First-principles data

Ga2AlAs3 in P1 by PBE => calculated widest gap near the Fermi level 0.533 eV, calculated gap between filled and empty levels 0.533 eV